Simulation summary

1. SrZn2As2 in Pnma, (101) surface: DFT (r2SCAN) (remark: perhaps lowered by a distortion) γ_surf 0.71 J/m2
2. Zr4PtGa in P4/mcc, (102) surface: DFT (r2SCAN) γ_surf 1.92 J/m2
3. AgSn2As3 in Cc, (021) surface: RPBE γ_surf 0.27 J/m2
4. (0001)-oriented rhombohedral thallium barium oxide Tl2BaO2 surface in #166: r2SCAN+U+rVV10 γ_surf 0.20 J/m2
5. (010)-oriented monoclinic SnHPO4 surface in #14: r2SCAN+rVV10 γ_surf 0.33 J/m2
6. (001)-oriented tetragonal potassium mercury oxide K2HgO2 surface in #139: r2SCAN+rVV10 γ_surf 0.36 J/m2
7. (10-11)-oriented hexagonal ZrO surface: DFT-PBEsol γ_surf 1.72 J/m2
8. (103)-oriented tetragonal neodymium cobalt boride NdCo2B2 surface in #139, no spin: DFT (r2SCAN) γ_surf 2.08 J/m2
9. (103)-oriented tetragonal Ni2CaSiP surface in #129, no spin: DFT (r2SCAN) γ_surf 1.32 J/m2
10. (20-23)-oriented hexagonal W-Fe compound WFe2 surface in #194: DFT (r2SCAN) γ_surf 3.04 J/m2
11. (001)-oriented monoclinic TiSeBr surface in #11: r2SCAN+rVV10 γ_surf 0.15 J/m2
12. (001)-oriented tetragonal Al8Cu4Ag3CsTe16 surface in #82: DFT (r2SCAN) (remark: may be polar) γ_surf 0.26 J/m2
13. (001)-oriented orthorhombic niobium sulfide Nb14S5 surface in #62: DFT (r2SCAN) γ_surf 1.83 J/m2
14. (101)-oriented orthorhombic Nb-Ir compound Nb5Ir7 surface in #25: DFT (r2SCAN) γ_surf 2.57 J/m2
15. (001)-oriented triclinic indium aluminum bismuth antimonide In3Al8BiSb12 surface in #1: DFT (r2SCAN) γ_surf 0.47 J/m2
16. (121)-oriented orthorhombic Nd3B2N4 surface in #71: DFT-PBEsol γ_surf 1.26 J/m2
17. TiNb5C6 in C2/m, (10-1) surface: DFT (r2SCAN) γ_surf 1.63 J/m2
18. (0001)-oriented trigonal Ca7GeRu16O48 surface in #157: DFT (r2SCAN) (remark: may be polar) γ_surf 0.85 J/m2
19. (001)-oriented orthorhombic Ba2SiO4 surface in #62: DFT (r2SCAN) (remark: may be polar) γ_surf 1.29 J/m2
20. (120)-oriented orthorhombic ordered Cd0.75Zn0.25O surface in #31: DFT (r2SCAN) γ_surf 0.98 J/m2
21. (011)-oriented orthorhombic ordered Hf2.5Zr2.5Ga3 surface in #38: DFT (r2SCAN) γ_surf 1.93 J/m2
22. (103)-oriented tetragonal Nb4Ta4AuAg7O24 surface in #107: DFT (r2SCAN) (remark: perhaps lowered by a distortion) γ_surf 1.18 J/m2
23. (112)-oriented orthorhombic La-Pd-Cu compound La2Pd5Cu5 surface in #47: DFT (r2SCAN) γ_surf 1.47 J/m2
24. Gd2O2(CN2) in P-3m1, (01-11) surface: DFT (r2SCAN) γ_surf 0.71 J/m2